Computed values

[PET-OMat-S (machine-learned potential)] As1 S2, neutral missing S atom (v_S) (next to 1 S) in a sheet, in the sulfur-rich limit, using a cell of 30 atoms (remark: doubtful: it relaxed to a cell whose proportions differ from the given one's by over 8%): formation energy = 0.72 eV
[DFT-PBEsol] Mg2YAg intermetallic (space group Cmcm, #63), Hf replacing Y (Hf_Y), 1 out of 8: substitutional energy = 1.48 eV
[SevenNet-0 (machine-learned potential)] cesium gold zinc telluride (CsAuZnTe2) (space group C2/m, #12), Ga replacing Zn (Ga_Zn), 1 out of 6: substitutional energy = 0.16 eV
[HSE12] Ti2Pt3Zn intermetallic (space group C2/m, #12): D(E) averaged from about 0.4 eV below to about 0.4 eV above EF = 0.237 states/eV per atom, spin polarisation of the electronic states near the Fermi level = 5.87 %, largest local spin magnetic moment μ_spin = 0.860 μ_B
[DFT-PBEsol] cesium platinum oxide (Cs4PtO4) (space group I4/m, #87), (1 0 0) surface plane, thickness t = 8.5 Å: electron affinity χ = 1.95 eV
[DFT-PBEsol] Mn5FeCo4 intermetallic (space group P4/mmm, #123): volume per atom = 11.0 A^3/atom
[DFT-r2SCAN] potassium gold selenide (KAuSe) (space group Cmcm, #63): theoretical E_gap = 2.23 eV
[PET-MAD-S 1.6 (machine-learned potential)] Au3Ag2Sn3 intermetallic (space group P63/mcm, #193): formation enthalpy = -0.03 eV per atom